tetragonal CdCuAgGeSe4 (I-4, #82) was studied in r2SCAN+rVV10 with HSE06 band edges (remark: only lower bounds), where its p-type limit of E_F − E_V equals 0.33 eV and its n-type doping limit below the CBM equals 0.15 eV.

orthorhombic AlMgYSe4 (Imma, #74) was studied in r2SCAN+rVV10 with HSE06 band edges, where its p-type limit of E_F − E_V equals 0.89 eV and its n-type doping limit below the CBM equals -0.42 eV.

rhombohedral YLa3O6 (R-3, #148) was studied in r2SCAN with HSE06 band edges (remark: only lower bounds), where its p-type limit of E_F − E_V equals 0.76 eV and its n-type doping limit below the CBM equals 0.13 eV.

NaBa3TaO6 (R-3c) was studied in r2SCAN with HSE06 band edges, where its p-type limit of E_F − E_V equals 0.82 eV and its n-type doping limit below the CBM equals 0.14 eV.

Mg2GeSe4 (Pnma) was studied in r2SCAN with HSE06 band edges, where its p-type limit of E_F − E_V equals 0.14 eV and its n-type doping limit below the CBM equals 0.33 eV.

monoclinic ZnHg2Te3 (Cc, #9) was studied in r2SCAN+rVV10 with HSE06 band edges, where its p-type limit of E_F − E_V equals -0.44 eV and its n-type doping limit below the CBM equals -0.20 eV.

rhombohedral ZrY2CaO6 (R3, #146) was studied in r2SCAN with HSE06 band edges, where its p-type limit of E_F − E_V equals 2.23 eV and its n-type doping limit below the CBM equals 1.32 eV.

Within r2SCAN+rVV10 with HSE06 band edges, BiSiTe3 (P-31m) is found to have a p-type limit of E_F − E_V of -0.33 eV and an n-type doping limit below the CBM of 0.21 eV.

Within r2SCAN+rVV10 with HSE06 band edges, trigonal ordered ZnTe0.5Se0.5 (P3m1, #156) is found to have a p-type limit of E_F − E_V of -0.83 eV and an n-type doping limit below the CBM of -0.16 eV.

rhombohedral BS was studied in r2SCAN+rVV10 with HSE06 band edges, where its p-type limit of E_F − E_V equals -2.09 eV and its n-type doping limit below the CBM equals 0.17 eV.

monoclinic Sn3O4 (P2_1/c, #14) was studied in r2SCAN+rVV10 with HSE06 band edges, where its p-type limit of E_F − E_V equals 0.10 eV and its n-type doping limit below the CBM equals -0.30 eV.

Within r2SCAN with HSE06 band edges, Pb2(BO3)Br (P321) is found to have a p-type limit of E_F − E_V of 0.68 eV.

tetragonal TmOI (P4/nmm, #129) was studied in r2SCAN+rVV10 with HSE06 band edges (remark: only lower bounds), where its p-type limit of E_F − E_V equals -0.18 eV and its n-type doping limit below the CBM equals -0.41 eV.

monoclinic K3BAs2 (C2/c, #15) was studied in r2SCAN+rVV10 with HSE06 band edges (remark: only lower bounds), where its p-type limit of E_F − E_V equals 0.08 eV and its n-type doping limit below the CBM equals -0.04 eV.

Within r2SCAN with HSE06 band edges, Na8GeAs4 (Fd-3m) is found to have a p-type limit of E_F − E_V of -0.01 eV and an n-type doping limit below the CBM of -0.78 eV.

tetragonal MgBa2Ge2O7 (P-42_1m, #113) was studied in r2SCAN with HSE06 band edges (remark: only lower bounds), where its p-type limit of E_F − E_V equals 1.75 eV and its n-type doping limit below the CBM equals 0.28 eV.